Simulation summary

rhombohedral ordered LiTa0.5Nb0.5O3 in R3, mercury-on-lithium substitution (site 1 of 2), 1-in-8 replacement
functional: PBEsol
computed largest gap near EF: 2.908 eV
computed E_gap (HOMO-LUMO): 0.000 eV

FeNbTe3 in P21/m
functional: PBE+D3(BJ)
net magnetization: 0.4 Bohr magnetons per atom

InGa2AlO6 in R3, neutral In vacancy, 40-atom cell
functional: PBEsol
net spin magnetic moment per cell: 2.999 Bohr magnetons
maximum local spin moment: 0.390 Bohr magnetons

NbWSe4 in P-6m2, Cl substituting for Se (next to 3 Nb), 1 in 16
functional: rev-vdW-DF2
density of states within about 0.4 eV of the Fermi energy: 0.313 states/eV per atom